trigonal CsCdAsCl6 [P312] / r²SCAN+rVV10 / energy of formation: -1.36 eV/atom
rhombohedral BaRhIr2Ga4 [R-3m] / r²SCAN / energy of formation: -0.59 eV/atom
Ba2Ag4Ga3Ge [P-4m2] / r²SCAN / energy of formation: -0.29 eV/atom
monoclinic LuTiO3Br [C2/m] / r²SCAN / energy of formation: -3.24 eV/atom
orthorhombic Mg2RhIrO8 [Cmmm] / r²SCAN / energy of formation: -1.39 eV/atom
tetragonal TlBiSnCl6 [P4_2nm] / r²SCAN+rVV10 / energy of formation: -1.17 eV/atom
MnCrO4 [Cmcm] / r²SCAN+U / energy of formation: -1.89 eV/atom
orthorhombic Cs2SrMgSb2 [Ibam] / r²SCAN+rVV10 / energy of formation: -0.86 eV/atom
rhombohedral Ag2AuInBr6 [R3] / r²SCAN+rVV10 / energy of formation: -0.55 eV/atom
tetragonal La2NiIr4Si3 [P-4m2] / r²SCAN / energy of formation: -0.95 eV/atom
monoclinic Cs3LiTh2Se6 [C2/m] / r²SCAN+rVV10 / energy of formation: -1.80 eV/atom
tetragonal Y2Ni3PdP4 [P-4m2] / r²SCAN / energy of formation: -1.04 eV/atom